Simulation summary

1. Sc2Pt10SbAs (No. 139): LDA (VWN) (remark: doubtful: it includes the strain energy of another functional's geometry) energy of mixing from ScPt5Sb and ScPt5As in the P4/mmm structure 15.00 meV/atom